vdW-DF2 gives a V5Ir(010) slab (Cmmm) (12.5-Å-thick slab) a vacuum work function of 4.87 eV.
rev-vdW-DF2 gives a RuIr(11-20) slab (P-6m2) (6.8-Å-thick slab) a vacuum work function of 4.86 eV.
DFT-r2SCAN gives the (0001) surface of Ca2Pd6Si (R-3m) (5.0 Å film) a vacuum work function of 4.38 eV.
DFT-r2SCAN gives a Ta6Nb(10-11) slab (R-3) (8.2-Å-thick slab) a vacuum work function of 3.97 eV.
r2SCAN+SOC predicts that a Ta2NbMo5(100) slab (I4/mmm) (11.2-Å-thick slab) has a vacuum work function of 4.55 eV.
DFT (LDA) predicts that the (100) surface of Zr2Si (I4/mmm) (5.8 Å film) has a vacuum work function of 3.81 eV.
DFT-r2SCAN gives the (100) surface of BaFeP (P4/nmm) (9.5 Å film) a vacuum work function of 2.65 eV.
DFT-HSE06 predicts that a ZrPdIn2(110) slab (P4/mmm) (6.8-Å-thick slab) has a vacuum work function of 4.14 eV.
DFT-PBEsol predicts that a ZrTi2Fe3(110) slab (P4/mmm) (4.2-Å-thick slab) has a vacuum work function of 4.06 eV.
vdW-DF3-opt2 gives a Ti5In2Bi(100) slab (I4/mmm) (6.3-Å-thick slab) a vacuum work function of 4.26 eV.
mBEEF predicts that a HfAgZn(100) slab (I4mm) (7.6-Å-thick slab) has a vacuum work function of 3.97 eV.
DFT-PBEsol gives a (100) film of CaMgSb2 (about 9 Å thick ({100} on the underlying tetragonal axes), with Li for the outermost Mg) a vacuum work function of 3.89 eV.
DFT-PBEsol gives a (100)-oriented film of La2ScGe2 (thickness: approx. 8 Å, indexing: ordered cell, substitution: Lu for outermost La) a vacuum work function of 3.38 eV.
DFT-HSE06 predicts that an YZrBi(100) slab (I4/mmm) (6.4-Å-thick slab) has a vacuum work function of 3.44 eV.
DFT-PBEsol gives a La3Pd2NiSn3(10-10) slab (P-62m) (13.1-Å-thick slab) a vacuum work function of 2.81 eV.
DFT-r2SCAN predicts that a MgRh2Al(110) slab (P4/mmm) (4.2-Å-thick slab) has a vacuum work function of 4.38 eV.
r2SCAN+rVV10+SOC gives a 2D sheet of HfSeTe (Pm) (2-layer-thick film) a vacuum work function of 4.92 eV.
DFT-r2SCAN predicts that the (110) surface of MoNiB2 (P21/m) (11.6 Å film) has a vacuum work function of 4.82 eV.
DFT-PBEsol predicts that a CaZnP(110) slab (C2/m) (11.2-Å-thick slab) has a vacuum work function of 3.75 eV.
DFT-PBEsol gives the (110) surface of Mg2PtSn (P4/mmm) (8.9 Å film) a vacuum work function of 4.05 eV.
vdW-DF-cx predicts that a L12 CrPt3(311) slab (Pm-3m) (7.0-Å-thick slab) has a vacuum work function of 5.11 eV.
DFT-PBEsol predicts that the (100) surface of KAu3Sn3 (Pmmn) (11.6 Å film) has a vacuum work function of 3.90 eV.
DFT-PBEsol gives an aluminum orthoarsenate(100) slab (P21) (13.3-Å-thick slab) (remark: doubtful: a missing or small moment may come from starting with too little spin, or none) a vacuum work function of 7.46 eV.
DFT-PBEsol gives a PbSn5Se6(010) slab (C2/m) (19.0-Å-thick slab) (remark: doubtful) a vacuum work function of 4.40 eV.
DFT-HSE06 predicts that an ytterbium trialuminide(311) slab (Pm-3m) (7.6-Å-thick slab) has a vacuum work function of 3.45 eV.
DFT-PBEsol predicts that an AuBi2Sb(10-10) slab (R-3m) (6.2-Å-thick slab) has a vacuum work function of 4.38 eV.
DFT-HSE06 gives a TaV4Ga3(100) slab (Immm) (8.5-Å-thick slab) a vacuum work function of 4.00 eV.
HSE12 gives a Zr2NiAsP(11-20) slab (P63/mmc) (5.7-Å-thick slab) a vacuum work function of 4.03 eV.
DFT-r2SCAN gives the (001) surface of AgAl (P21/m) (19.9 Å film) a vacuum work function of 4.45 eV.
HSEsol gives a Hf4AuGeN2(11-20) slab (P-6m2) (8.0-Å-thick slab) a vacuum work function of 3.57 eV.
r2SCAN+SOC gives a PdAuAgIn(100) slab (I-4m2) (8.3-Å-thick slab) a vacuum work function of 4.44 eV.
DFT-PBEsol predicts that the (110) surface of V2MoSi (Ama2) (5.8 Å film) has a vacuum work function of 4.16 eV.